First-principles data

When a (001)-oriented surface of FePdSb4 (space group P2_1/c) (12.8 Å thick) is calculated with optB88-vdW (remark: doubtful: it includes the strain energy of another functional's geometry), the surface energy σ is 0.8 J m-2. When a (11-20)-oriented surface of Cd2Hg2STe3 (space group R3m) (6.7 Å thick) is calculated with HSEsol (remark: doubtful: it includes the strain energy of another functional's geometry), the surface energy σ is 0.2 J m-2. We ran MS1 on a (101)-oriented surface of TiNb4Ge3 (space group I4/mcm) (11.2 Å thick) (remark: doubtful: it includes the strain energy of another functional's geometry) and found that its surface energy σ is 2.0 J m-2. When the (11-20) surface of rhombohedral BaCeO3 (space group R-3c) (6.2 Å film) is calculated with MACE-MPA-0 (machine-learned potential), the surface energy σ is 0.7 J m-2.